gaseous Ti(OMe)4(OH2), name: aquatetramethoxotitanium by PBE0-D3(BJ)//ωB97X-D3(BJ) (remark: not checked against measurements) => vertical ionization energy 9.00 eV, adiabatic ionization energy 8.20 eV, adiabatic electron affinity (the anion is in loosely held pieces) 0.58 eV, anion vertical detachment energy (the anion is in loosely held pieces) 1.57 eV
gaseous MoEtCl, name: chloro(ethyl)molybdenum by r²SCAN-D4//ωB97X-D3(BJ) (remark: not checked against measurements) => vertical ionization energy 7.94 eV, adiabatic ionization energy 7.61 eV, vertical electron affinity 0.44 eV, adiabatic electron affinity (the anion is rearranged) 1.01 eV